Calculated properties

BeCdSe₂ (I4̄2d) by HSE06 with spin-orbit coupling where it matters, at 300 K => HSE06 hole DOS mass 0.64 m0
Ca3Ge4S7 (R3), carriers: holes by HSE06 with spin-orbit coupling where it matters, at 300 K => HSE06 hole DOS mass 1.39 m0
Pb₄Ca₂SrS₇ (P1) by HSE06 with spin-orbit coupling where it matters, at 300 K => HSE06 hole DOS mass 0.93 m0
Al₂SrTe₄ (I422) by HSE06 with spin-orbit coupling where it matters, at 300 K => HSE06 hole DOS mass 0.70 m0
Si2N2Te (Cmc21) by HSE06 with spin-orbit coupling where it matters, at 300 K => HSE06 hole DOS mass 0.56 m0
zinc-blende AlP (F4̄3m) by HSE06 with spin-orbit coupling where it matters, at 300 K => HSE06 hole DOS mass 1.58 m0
WPb₃N₄ (I4̄3m) by HSE06 with spin-orbit coupling where it matters, at 300 K => HSE06 hole DOS mass 3.11 m0
ordered AlAs₀.₇₅P₀.₂₅ (I4̄2m) by HSE06 with spin-orbit coupling where it matters, at 300 K => HSE06 hole DOS mass 0.97 m0
Cu3Ga3Si5P8S4 (P1) by HSE06 with spin-orbit coupling where it matters, at 300 K => HSE06 hole DOS mass 2.17 m0
BeAg₂SiSe₄ (Pc), carriers: holes by HSE06 with spin-orbit coupling where it matters, at 300 K => HSE06 hole DOS mass 0.75 m0
MgCaSbCl (R3̄m) by HSE06 with spin-orbit coupling where it matters, at 300 K => HSE06 hole DOS mass 0.81 m0
3C-SiC (F-43m) by HSE06 with spin-orbit coupling where it matters, at 300 K => HSE06 hole DOS mass 2.83 m0
BaH₂ (Fm3̄m) by HSE06 with spin-orbit coupling where it matters, at 300 K => HSE06 hole DOS mass 0.43 m0
CaH₂ (Fm3̄m) by HSE06 with spin-orbit coupling where it matters, at 300 K => HSE06 hole DOS mass 0.29 m0
AlInMgP₂Se (Pc), carriers: holes by HSE06 with spin-orbit coupling where it matters, at 300 K => HSE06 hole DOS mass 1.17 m0
Ga₂ZnP₄H₄ (I4̄), carriers: holes by HSE06 with spin-orbit coupling where it matters, at 300 K => HSE06 hole DOS mass 0.96 m0
Al₂BaAs₂ (P2₁/c), carriers: holes by HSE06 with spin-orbit coupling where it matters, at 300 K => HSE06 hole DOS mass 1.63 m0
Be₃ZnSe₄ (C2) by HSE06 with spin-orbit coupling where it matters, at 300 K => HSE06 hole DOS mass 0.81 m0
Cu₈SiS₆ (Pmn2₁) by HSE06 with spin-orbit coupling where it matters, at 300 K => HSE06 hole DOS mass 1.42 m0
Mg6ZnAlSbTe7 (Pmn21) by HSE06 with spin-orbit coupling where it matters, at 300 K => HSE06 hole DOS mass 0.56 m0
CdBeTe2 (Cc) by HSE06 with spin-orbit coupling where it matters, at 300 K => HSE06 hole DOS mass 0.47 m0
Cd₂PbS₃ (Pmn2₁), carriers: holes by HSE06 with spin-orbit coupling where it matters, at 300 K => HSE06 hole DOS mass 2.00 m0
BeAg₂SiS₄ (Pc), carriers: holes by HSE06 with spin-orbit coupling where it matters, at 300 K => HSE06 hole DOS mass 3.08 m0
Ni₃₁Li₂O₃₂ (R3̄m), carriers: holes by HSE06 with spin-orbit coupling where it matters, at 300 K (remark: without spin-orbit coupling) => HSE06 hole DOS mass 1.24 m0